monoclinic AgAsOSe in No. 4 was studied in r²SCAN, where its slope of Eg versus pressure equals -41.7 meV/GPa, its computed band gap volume deformation potential equals 0.84 eV, its computed direct-gap volume deformation potential aV equals 0.84 eV and its B equals 20.1 GPa.
monoclinic RbTlGeOS2 in No. 12 was studied in r²SCAN+rVV10, where its shortest Ge–O distance equals 1.84 Å, its shortest Ge–S distance equals 2.15 Å, its shortest Tl–S distance equals 2.88 Å and its shortest Rb–O distance equals 3.10 Å.